Calculated properties

According to r²SCAN, β-TeO₃ has a calculated smallest direct gap of 1.980 eV.
At the HSE level, ordered ZnS₀.₇₅Te₀.₂₅(11-20) in R3m (3.9 Å thick layer) shows a calculated smallest direct gap of 3.754 eV.